DFT results

## hydroxylated hexagonal La2O3(0001), with 10.0 OH per nm², Zn atom (in C2H5Zn; bonded to C, and to 3 O of the surface) of the adsorbed product of the step O-H* + ZnEt2 → O-ZnEt* + C2H6, coverage 0.83 per nm²
HSE06 ΔSCF on r²SCAN+rVV10 geometries results
remark: not checked against measurements; one of several forms of this termination; the surface is metastable, as it has a lower form; the product may have lower forms; a little less sure, as it converged slowly
Zn 2p3/2 binding-energy shift from the gas-phase ZnEt2 reference (Zn bonded to 2 C): -3.43 eV

## hydroxylated wurtzite ZnO(0001), with 5.6 bridging OH per nm², surface Zn atom (bonded to 3 O, and to N of the adsorbate; 1.0 Å below the adsorbate-free surface's top heavy atom) beside the adsorbed product of the step O-H* + Ta(NMe2)5 → O-Ta(NMe2)4* + HNMe2, coverage 0.92 per nm²
r²SCAN ΔSCF on r²SCAN+rVV10 geometries results
remark: its lab check passed, but had no case like this; the slab has an unscreened polarization field; the slab's own field lowers the top's lines by roughly 0.2 eV against the substrate's; the product may have lower forms
Zn 2p3/2 CLS relative to the substrate component: 0.01 eV
initial-state Zn 2p3/2 chemical shift referenced to the substrate signal: 0.01 eV

## hydroxylated rutile SnO2(110), with 4.7 terminal OH and 4.7 bridging OH per nm², Zn atom (bonded to 5 O and Sn of the surface) of the adsorbed product of the step O-H* + O-ZnEt* → (O)2Zn* + C2H6 (earlier: ZnEt2 binds at O-H and loses Et as C2H6), coverage 0.78 per nm²
r²SCAN ΔSCF on r²SCAN+rVV10 geometries results
remark: not checked against measurements; the product may have lower forms
Zn 2p3/2 binding-energy shift from the gas-phase ZnEt2 reference (Zn bonded to 2 C): -0.55 eV
initial-state part of the Zn 2p3/2 shift (relative to Zn bonded to 2 C in gaseous ZnEt2): -0.19 eV
final-state (screening) part of the Zn 2p3/2 shift (relative to Zn bonded to 2 C in gaseous ZnEt2): -0.36 eV

## bare (110)-oriented molybdenum surface, Zn atom (in CH3Zn; bonded to C, and to 3 Mo of the surface) of reacted ZnMe2 (split into CH3Zn (on Mo) and CH3 (on Mo)), adsorbed at an areal density of 0.89/nm²
r²SCAN ΔSCF on r²SCAN+rVV10 geometries results
remark: not checked against measurements; other products may be lower
core-level Zn 2p3/2 binding-energy shift (relative to Zn bonded to 2 C in gaseous ZnMe2, after adding the adsorbate-free surface's work function): -3.15 eV
initial-state part of the Zn 2p3/2 shift (relative to Zn bonded to 2 C in gaseous ZnMe2, after adding the adsorbate-free surface's work function): 0.43 eV
final-state (screening) part of the Zn 2p3/2 shift (relative to Zn bonded to 2 C in gaseous ZnMe2, after adding the adsorbate-free surface's work function): -3.58 eV

## hydroxylated monoclinic ZrO$_{2}$($\bar{1}$11) slab carrying 2.3 terminal OH groups, 2.3 bridging OH groups and 2.3 H$_{2}$O molecules per square nanometer of surface, Zn atom (in C2H5Zn; bonded to C, and to 3 O of the surface) of the adsorbed product of the step O-H* + ZnEt2 → O-ZnEt* + C2H6, adsorbed at an areal density of 0.75/nm²
HSE06 ΔSCF on r²SCAN+rVV10 geometries results
remark: not checked against measurements; the product may have lower forms
Zn 2p3/2 binding-energy shift from the gas-phase ZnEt2 reference (Zn bonded to 2 C): -2.22 eV